Simulation summary

a-SiO2 with 4.1 surface OH sites per nm², band of the Hf-N stretch of N bonded to two C and Hf (mixed with the rock of CH3 bonded to C; the higher in wavenumber of 2 such; one mode per cell) at the reacting site before the step O-H* + O-Hf(NEtMe)3* → (O)2Hf(NEtMe)2* + HNEtMe (earlier: Hf(NEtMe)4 binds at O-H and loses NEtMe as HNEtMe), 1.5 nm² cell by rev-vdW-DF2 (remark: such values missed their lab check in r2SCAN+rVV10; one small patch, and a learned potential made the glass) -> harmonic wavenumber 569 cm^-1
amorphous multicomponent oxide with In, Ga and Zn cations in a mole ratio of 1:3:2, O atom (bonded to 1 In and 2 Ga; 3.76 Å from the defect) at interstitial H (charge +1; as a hydroxyl; nearest metals Ga at 2.4 Å, Zn at 2.6 Å, Ga at 2.7 Å, Ga at 2.9 Å and Zn at 3.0 Å) by LAK on r2SCAN geometries (remark: such values missed their lab check; a learned potential made the glass) -> ¹⁷O quadrupolar coupling constant C_Q 5.29 MHz
Zn at the Rh/SiO2 coincidence phase boundary, (111) plane of Rh against the O-terminated (0001) plane of α-quartz SiO2, one solute atom per 0.81 nm², matched at 13:4 surface cells, rotated by 13.9°, SiO2 strained by -1.5% and -1.5% by r2SCAN meta-GGA (remark: not checked against measurements; an idealized interface, with no sites tried inside the SiO2; the host has moments that may be an artifact; the fracture surfaces are metastable; the bare oxygen-rich face may have a lower form) -> free-surface segregation energy of a substitutional solute in rhodium, segregated to the Rh fracture surface (negative if bound) -1.25 eV
intermediate complex on the reactant side of the transition state for the gas-phase insertion SiH(CH3)3 + SiHCl → CH3SiH(CH3)SiHClCH3, singlet by PW6B95-D3(BJ)//ωB97X-D3(BJ) (remark: not checked against measurements) -> enthalpy at 298 K with respect to the infinitely separated reactants -49.2 kJ/mol
free-standing graphene membrane with a 21.8° 5-7 tilt grain boundary and one N atom, where it lands by RPBE-D3(0) on r2SCAN+rVV10 geometries (remark: bonds of the sheet break open) -> net spin magnetic moment μ_s 1 μ_B
(2×1)-reconstructed silicon (100) surface with one chlorine atom bonded to each dimer atom, one impact of a neutral 25 eV Cl atom, incident along the normal, on a line that passes 1.91 Å from Si 1.2 Å below the top and 0.14 Å from Si 2.5 Å below the top, slab at 0 K, depths below the host's highest atom, negative above it by r2SCAN molecular dynamics (remark: one trajectory, not a mean) -> projectile d_NN (t = 545.4 fs) 2.12 angstrom
the reaction Al(CH3)2Cl* → Al(CH3)2* + Cl* on Al-terminated Al3Ta(110) precovered with 15.1 F per nm², 1.4 nm² cell by harmonic transition-state theory on r2SCAN+rVV10//rev-vdW-DF2 (remark: the same calculation in rev-vdW-DF2 missed its lab check on clean surfaces' barriers; the layer has a lower arrangement that the search missed; the surface itself rearranges; counts from the reactant's rearranged layer; the search may have missed a lower arrangement of the layer; may include a further rebuilding of the surface; any barrier to entering the layer is left out; may be too fast, as any rise to the separated fragments isn't counted) -> log10 γ (reaction probability per gas-phase collision with the surface, no blocking by the layer, 300 °C) 0.0
monoclinic HfO2 in P21/c, Ba on Hf's site next to interstitial H, net spin 1 μB at charge 0 and 0 μB at charge -1, in a metastable form at charge -1 by HSE06 hybrid DFT (remark: one charge is never the lowest (negative U); such energies were too low in their lab check) -> classical (Franck-Condon) emission energy for radiative electron capture at charge 0 2.72 eV, vertical electron photoionization energy of the defect in charge state -1 5.55 eV
MFM capacitor of tetragonal (P4mm) PbZr0.5Ti0.5O3 (001) with its Co-terminated CoAl(001) top and bottom electrodes shorted, 17 cation planes thick, ending in PbO, ordered alloy, CsCl-type CoAl strained to fit the film, abrupt single-domain model by RPBE on r2SCAN+rVV10 geometries (remark: not checked against measurements; sensitive to spin) -> out-of-plane electric field in the film (negative when opposite to the polarization) -2.3 MV/cm
θ-alumina, Hf_Al–Si_Al pair, charge +1, spin 1/2, on the Al site with 4 O at a mean 1.77 Å and the Al site with 6 O at a mean 1.93 Å, about Cs symmetry, nucleus: Al with 6 O at 1.81 to 2.00 Å, 3.05 Å from the atom with the most spin, mean of 2 alike by r2SCAN on HSE06 geometries (remark: this charge is never the stable one) -> ²⁷Al quadrupolar coupling constant -4.88 MHz, net spin within the atom's Voronoi cell 0.011 electrons
gaseous W(NH2), name: amidotungsten by binary-encounter-Bethe (BEB) theory on G0W0 levels//ωB97X-D3(BJ) (remark: not checked against measurements; a ground state's spin is unsure) -> rate coefficient for ionization by electron impact (Maxwell–Boltzmann distribution, k_BT_e = 2 eV) 2.1e-15 m³/s, rate coefficient for ionization by electron impact (Maxwell–Boltzmann distribution, k_BT_e = 3 eV) 9.3e-15 m³/s, rate coefficient for ionization by electron impact (Maxwell–Boltzmann distribution, k_BT_e = 5 eV) 3.5e-14 m³/s, rate coefficient for ionization by electron impact (Maxwell–Boltzmann distribution, k_BT_e = 10 eV) 1.2e-13 m³/s
bare Rh(111) slab, I atom (bonded to H, and to 3 Rh of the surface) of intact adsorbed HI, coverage 1.01 per nm² by r2SCAN ΔSCF on r2SCAN+rVV10 geometries (remark: not checked against measurements; at best metastable, as a reacted form is lower) -> I 3d5/2 binding energy shift relative to I bonded to H in gas-phase HI (work function of the adsorbate-free surface added) -1.59 eV, I 3d5/2 BE shift, initial-state part (adsorbate-free surface WF added, reference: I bonded to H in gas-phase HI) 2.41 eV, electronic relaxation part of the work-function-corrected iodine 3d5/2 XPS shift vs. I attached to H in HI vapour (Φ of the adsorbate-free surface added) -4.00 eV
glassy Ga2O3, O atom (bonded to 3 Ga; 2.90 Å from the defect) at an O vacancy (charge 0; the missing O was bonded to 3 Ga; nearest metals Ga at 1.4 Å, Ga at 1.7 Å, Ga at 2.3 Å, Ga at 3.0 Å and Ga at 3.6 Å) by r2SCAN meta-GGA (remark: not checked against measurements; a learned potential made the glass; with the core hole its sign may differ) -> initial-state ΔBE(O 1s) vs. the O mean in the defect-free film -0.13 eV, O 1s binding energy shift in the initial-state approximation, relative to the same atom without the defect -0.18 eV
W(110) loaded with 14.2 F per nm², starting from the bare surface, one impact of a neutral 25 eV Ar atom, incident along the normal, aimed at a point 0.1 Å from the highest W atom, on a line that passes 1.27 Å from F 1.6 Å above the top and 1.48 Å from F 1.6 Å above the top, slab at 0 K, depths below the host's highest atom, negative above it by r2SCAN molecular dynamics (remark: one trajectory, not a mean) -> ΔE_pot at 55 fs 9.16 eV, ΔE_pot at 74 fs 13.48 eV, ΔE_pot at 92.6 fs 14.96 eV, ΔE_pot at 113.1 fs 14.00 eV, ΔE_pot at 154.3 fs 14.60 eV
MgZnSe2 in P-4m2, interstitial B, an ordered alloy by HSE06 hybrid DFT (remark: a lower state may be missing; this method missed its lab check) -> maximum stable charge state 3 e, lower end of the stable charge-state range -1 e
β-Si3N4(0001) (OH: 6.0 nm⁻², NH: 6.0 nm⁻²), band of the antisymmetric Si-N stretch of NH bonded to two Si (mixed with the bend of OH bonded to Si; one mode per cell) at the reacting site after the step O-H* + HfCl4 → O-HfCl3* + HCl, 1.5 nm² cell by r2SCAN+rVV10 (remark: the product may have lower forms) -> mean internuclear distance r of the bonds taking part in the stretch 1.701 angstrom, longitudinal interatomic force constant (Cartesian IFC) of the bond 21.5 eV/Å², proportion of the band due to the named motion 40 %